Computed values

crystal & system & theory & remark & result \\
\hline
cyclo[C(CH2CH3)(SiH3)CHCHCHCH]/IrSi(011), Si-terminated (axes b < a < c) & - & r2SCAN+rVV10//rev-vdW-DF2 & the same calculation in rev-vdW-DF2 missed its lab check & E_ad (negative = bound) -2.11 eV; energy of formation from CH4(g), SiH4(g) and H2(g) 6.06 eV \\
TiN(001)/a-HfO2/TiN(001) stack with 5.2 extra O atoms per nm² & Hf atom (bonded to 7 O at 2.07 to 2.48 Å and 1 Cl at 2.76 Å; bonded to the added Cl; 3.4 Å into the amorphous HfO2 from the electrode's outer plane) at Cl on O's site (2.3 Å into the amorphous HfO2 from the electrode's outer plane) in a stack & LAK ΔSCF on r2SCAN geometries & atoms' shifts narrowly missed their lab check; one small model of the interface; the stack has a lower, rebuilt form; a final state screened by an electron from the metal, up to 1 eV under the poorly screened one; the shift's zero is unsure by a few tenths of an eV; the frozen core made Hf's shifts 21% too large in test molecules & ΔE_B(Hf 4f) relative to the mean E_B 3 to 5.5 Å from the metal in amorphous HfO2 without the defect 0.56 eV \\